Computed values

[GGA-PBEsol] Co (cobalt metal) (#225), freestanding NW (wire axis ∥ [111], D = 0.83 nm), periodic cell containing 31 atoms (remark: this method missed its lab check on elements' work functions): work function = 4.26 eV